First-principles data

Compound; Space group; Case; Functional; Remark; Result
WCl5 on amorphous Si3N4 (4.3 NH2 and 4.3 NH per nm²); -; molecular adsorption, coverage 0.86 nm⁻²; r2SCAN+rVV10; "one small patch, and a learned potential made the glass; the surface is metastable, as it has a lower form; a bond of the surface opens"; "deformation energy of the surface 2.54 eV; adsorbate deformation energy 1.32 eV; adsorbate-surface interaction energy relative to the deformed fragments -6.14 eV; non-local van der Waals contribution to the adsorption energy -0.61 eV; change in zero-point energy upon adsorption 0.02 eV; highest normal-mode wavenumber of the adsorbate in the harmonic approximation 373 cm-1"
bare buckled-dimer Si(100), p(2×2) cell, following hydrogen adsorption to 13.5 × 10¹⁴ cm⁻²; -; removal of one surface atom as SiH2(g), 1.18 nm² surface cell; r2SCAN+rVV10; "not checked against measurements; a rebuilt layer, which a real surface needn't reach; an upper bound"; lowest removal energy found among the sites, with any ligands supplied by the surface 2.87 eV
planar-constrained hexagonal h-AlN with 12.5% of the cations replaced by Ca and 12.5% by Ti; -; fully relaxed Al36Ca6Ti6N48 supercell, one special quasi-random structure; r2SCAN+rVV10; not checked against measurements; "lattice constant a 3.395 Å; c-axis lattice parameter 4.275 Å"
N_O defect in a-In-Zn-O (In/Zn = 1/3); -; site: O, original neighbors: Zn 1.96 Å, Zn 1.96 Å, Zn 1.99 Å, In 2.18 Å, Fermi level: CBM, reference states: ½N2 and ½O2; DD-PBE0; "a learned potential made the glass; not checked against measurements, and a related check on crystals missed; a single hole may be bound too weakly; one site in one model; may include the glass's own relaxation"; formation energy at charge 0 4.84 eV
hexagonal YMgZn; P-62m, #189; cell and coordinates from the r²SCAN meta-GGA; DFT-r2SCAN; -; "ρ₀λ product along a (constant mean free path approximation) 27.3 ×10⁻¹⁶ Ω m²; c-axis ρ₀λ figure of merit in the constant-mean-free-path approximation 9.30 ×10⁻¹⁶ Ω m²; resistivity-mean free path product ρλ in the constant-λ approximation (from the orientationally averaged conductivity) 16.6 ×10⁻¹⁶ Ω m²"
monoclinic Ga2O3; -; Ga monovacancy adjacent to a Ti-for-Ga substitution, in the lowest-lying minimum on its diffusion path; DFT-HSE06; not checked against measurements; "defect relaxation volume in charge state -2 at EF = E_VBM 3.0 Å³; relaxation volume of the defect with charge -2, electron chemical potential at the CBM -11.8 Å³"
NiSi(010) (clean surface, Pnma indexing, b = shortest axis); -; "Cl atom (bonded to Si of the surface; Cl-surface Si 2.18 Å) of reacted GeCl4 (split into Cl3Ge (on Ni and Si) and Cl (on Si)), surface coverage 0.89 nm⁻²"; r2SCAN ΔSCF on r2SCAN+rVV10 geometries; "not checked against measurements; the thin slab distorts; the surface is metastable, as it has a lower form; other products may be lower"; "ΔBE(Cl 2p3/2) vs. Cl bonded to Ge in GeCl4(g) (adsorbate-free surface work function Φ added) -2.74 eV; initial-state contribution to the Cl 2p3/2 core-level shift relative to Cl bonded to Ge in gas-phase GeCl4, with the work function of the adsorbate-free surface added 0.01 eV; final-state contribution to the Cl 2p3/2 core-level shift relative to Cl bonded to Ge in gas-phase GeCl4, with the work function of the adsorbate-free surface added -2.75 eV"
*SiH2I → *SiHI + *H on NbSi2(10-12) (Si-terminated); -; -; r2SCAN+rVV10//rev-vdW-DF2; "the same calculation in rev-vdW-DF2 missed its lab check; a bond is so stretched that an adsorbate may be little more than its pieces; further bonds break past the saddle"; transition-state energy relative to the adsorbed reactant 0.17 eV
isolated Li atom on defective free-standing ML 1H-TaS2 (one V_S, upper S sublayer); -; -; RPBE on rev-vdW-DF2 geometries; not checked against measurements; "out-of-plane diffusion barrier across the sheet from the top side, from the landing site 3.77 eV; out-of-plane diffusion barrier across the sheet from the bottom side, from the landing site 3.53 eV"
clean Si(001)-(2×1) under +3.0% biaxial strain; -; reaction N (adatom) + Si (top layer) → N (top layer) + Si (adatom) (an adatom's exchange into the top layer), 2.51 nm² surface cell; r2SCAN+rVV10; "not checked against measurements; a bare dimer is flat rather than buckled in some state; its electronic state is in doubt; on this stretched face a flat dimer may be lower"; "reaction barrier 1.26 eV; activation energy of the reverse reaction starting from an intermediate 0.90 eV"
nitrogen substituting for oxygen in amorphous InGaZnO4 with a low density of 4.75 g/cm³; -; O site with Zn–O = 2.06 Å and In–O = 2.07, 2.09 Å before defect formation; HSE06 (relaxed in HSE06); "a learned potential made the glass; not checked against measurements, and a related check on crystals missed; the RPA puts such levels lower in energy; one site in one model"; E_CBM - E(+1/−1) 0.89 eV
gaseous HfCl2(NEt2)⁻; -; singlet, anion of: dichloro(diethylamido)hafnium; ωB97X-D3(BJ); -; vibrational zero-point energy 3.814 eV
bare tungsten(110); -; "tetraisopropoxohafnium adsorbed on a full inhibitor layer of butanethiol (bound by BuSH → C4H9* + S* + ½ H2; 2.7 per nm²), less one molecule per cell,, 1.48 nm² slab cell, gas phase at 10 Pa"; transition-state theory on r2SCAN+rVV10; "not checked against measurements; with estimated vibrations"; log10 θeq of the intact molecule at 250 °C, neglecting reactions 0.0
AbC AcB-stacked antiparallel bilayer SnS2; -; 8 GPa out-of-plane compression, bottom-to-top site notation, anions capitalized; HSE06 on r2SCAN+rVV10 geometries; not checked against measurements; calculated energy band gap 2.08 eV
gas-phase reaction GaCl2(NEtMe) → GaCl2(NHMe) + C2H4; -; -; ωB97M(2)//PBE0-D3(BJ); not checked against measurements; reaction enthalpy ΔHr at T = 298 K 82.8 kJ/mol
amorphous Ga-Zn oxide (Ga:Zn = 5:1); -; "Zn atom (neighbours O at 1.88, 1.89 and 2.03 Å; nearest metal Ga at 3.02 Å; 3.93 Å from the defect) at an O vacancy (charge +1; the missing O was bonded to 3 Ga; nearest metals Ga at 1.6 Å, Ga at 1.7 Å, Ga at 2.6 Å, Ga at 3.3 Å and Ga at 3.4 Å)"; HSE06 on r2SCAN geometries; "not checked against measurements; a learned potential made the glass; the structure isn't a minimum in HSE06; the isotropic part lacks core polarization; this form is never the stable one in HSE06"; "Fermi contact term a_iso for ⁶⁷Zn -4.4 MHz; ⁶⁷Zn hyperfine coupling Axx (smallest-magnitude principal value) -3.9 MHz; ⁶⁷Zn hyperfine principal value (intermediate in magnitude) -4.4 MHz; ⁶⁷Zn HFC tensor principal value of greatest magnitude -5.0 MHz"